When YCoGe3 in No. 65 is calculated with r2SCAN, the average volume per atom is 17.9 Å³/atom.